CrHfF6 (I4/mmm) was studied in r2SCAN, where its enthalpy of formation equals -3.5 eV atom⁻¹.
NbCoGe (F4̄3m) was studied in PBE0, where its enthalpy of formation equals -0.4 eV atom⁻¹.
Within r2SCAN, BeV₂SiO₈ (C2) is found to have an enthalpy of formation of -2.7 eV atom⁻¹.
Within r2SCAN, Fe₅O₈ (F4̄3m) is found to have an enthalpy of formation of -1.5 eV atom⁻¹.
Ba3Hf3O6(BO3)2 (P-62m) was studied in PBE, where its enthalpy of formation equals -3.1 eV atom⁻¹.
Within PBE, Gd₃ScS₆ (Pmn2₁) is found to have an enthalpy of formation of -2.0 eV atom⁻¹.
Within r2SCAN+rVV10, Y(CO₃)(OH)·H₂O (Cmc2₁) is found to have an enthalpy of formation of -1.9 eV atom⁻¹.
elpasolite Rb₂NaAlF₆ (Fm3̄m) was studied in r2SCAN0, where its enthalpy of formation equals -3.5 eV atom⁻¹.
Within r2SCAN+D4, AsCl₆ (C2/m) is found to have an enthalpy of formation of -0.5 eV atom⁻¹.
Be₂Al₂Se₅ (P2₁) was studied in r2SCAN+rVV10, where its enthalpy of formation equals -1.0 eV atom⁻¹.
Li₃NiFe₂O₆ (P1̄) was studied in r2SCAN+U, where its enthalpy of formation equals -1.8 eV atom⁻¹.
In the lab, VO (face-centred cubic, Fm-3m) shows a formation enthalpy of -431.8 kJ/mol, or -2.238 eV/atom (298 K). Within r2SCAN+U, VO (Cm) is found to have an enthalpy of formation of -2.1 eV atom⁻¹.